- single Cu adatom on the W_0.75Zn_0.25 top layer of W(110): r2SCAN+rVV10 (remark: the added element's arrangement is assumed) distance to the nearest W atom (at its lowest site) 2.51 Å, height above the clean surface's outermost atom (at its lowest site) 1.52 Å, Bader charge (at its lowest site) -0.26 e, magnitude of its Hirshfeld spin moment (at its lowest site) 0.00 μB